Computed values

Ge6Ta2W (space group C222) (uniaxial [100] strain of -4.5%) was studied in MACE-MPA-0 (machine-learned potential), where its volume equals 15 Å³/atom.

β1-PdZn (in the FePd lattice) was studied in DFT (PBE), where its electronic DOS in a window of about ±0.2 eV centered on the Fermi energy equals 0.275 states/eV per atom and its average electron speed at the Fermi level equals 10.10 10⁵ m/s.

Within PBE+D4, ordered BaAl2As0.5P1.5 (space group P21) is found to have an electron effective mass m* of 0.49 mₑ.

B4Co2FeNi (space group Pm) ((010) plane strained biaxially by +2%, remaining dimensions unchanged) was studied in DFT-LDA, where its E_strained − E_unstrained equals 12.74 meV atom⁻¹ and its mean in-plane stress (negative in compression) equals 13.74 GPa.

Within DFT (PBEsol), BiNa (space group P4/mmm) (P = 0.5 GPa) is found to have a volume of 27 Å³/atom.

Within r2SCAN+rVV10, TiSnS4 (space group P-3m1) is found to have an electron effective mass m* of 0.74 mₑ.

NbTi (space group Cmmm) was studied in rev-vdW-DF2 (remark: doubtful: it includes the strain energy of another functional's geometry), where its structural energy difference relative to the P3m1 form equals -127.4 meV atom⁻¹.

Within DFT (r2SCAN), BInN4Sc2 (space group Cm) (+1.5% biaxial strain parallel to (010)) is found to have an electron effective mass m* of 0.20 mₑ.